First-principles data

compound; symmetry; measured; functional; result
MgSc3Ru2Ir2Zn4; No. 8; -; DFT-r2SCAN; "density 8.951 g cm⁻³; mean distance to the closest neighbouring atom 2.666 Å; a-axis length 6.544 Å; cell length b 8.679 Å; lattice constant c 6.782 Å; ∠(a, c) of the conventional cell 104.0 deg"
Fe2Co3Pd2; No. 12; -; DFT-PBEsol; "density 9.892 g cm⁻³; mean distance to the closest neighbouring atom 2.498 Å; a-axis length 8.140 Å; cell length b 3.634 Å; lattice constant c 5.752 Å; ∠(a, c) of the conventional cell 98.39 deg"
stannite-type Cu2ZnGeSe4; -; density = 5.549 g/cm³ (stannite, 300 K, X-ray), a = 5.606 Å (reported as stannite, Cu/Zn disorder likely, X-ray diffraction); DFT-r2SCAN; "density 5.535 g cm⁻³; mean distance to the closest neighbouring atom 2.406 Å; a-axis length 5.580 Å; lattice constant c 11.20 Å; mean interatomic distance between selenium and its 4 nearest neighbouring atoms 2.419 Å"
Mg2Zn2CdO5; Imm2; -; DFT-r2SCAN; "density 4.896 g cm⁻³; mean distance to the closest neighbouring atom 1.989 Å; a-axis length 3.286 Å; cell length b 16.58 Å; lattice constant c 4.629 Å; mean interatomic distance between zinc and its 4 nearest neighbouring atoms 1.989 Å"